- monoclinic ZrTiMo2S8 in Cm: HSE12 (remark: doubtful: it includes the strain energy of another functional's geometry) mixing enthalpy with respect to Pm TiMoS4 and Pm ZrMoS4 7.121 meV atom⁻¹